formula	symmetry	system	theory	remark	result
Pd	Fm-3m	Ar interstitial, alternative low-energy site, Ar coordinated by 6 Pd, host Pd displaced off lattice sites, 1.38 Å from the nearest ideal Pd site	DFT (r2SCAN)	not checked against measurements; run without spin, though r2SCAN would give the crystal moments; the small cell strains the interstitial, raising its energy	site energy relative to the r2SCAN minimum, Ar surrounded by 13 Pd with displaced host Pd, ZPE-uncorrected 0.08 eV
W	Pm-3n	interstitial He, another low site, He next to 4 W, 1.61 Å from the nearest ideal W site	RPBE on rescaled r²SCAN geometries	not checked against measurements	ΔE without ZPE vs. the lowest-energy r2SCAN site (He next to 4 W) 0.08 eV
TaSi2	P6222	Cl interstitial, additional low-lying site, Cl located 0.87 Å from the nearest unrelaxed Si position and adjacent to 5 Si and 2 Ta, host Si relaxed away from the lattice sites	RPBE on rescaled r²SCAN geometries	not checked against measurements	ΔE vs. r2SCAN ground-state site (Cl coordinated by 6 Si + 2 Ta, off-site host Si), excl. ZPE -0.01 eV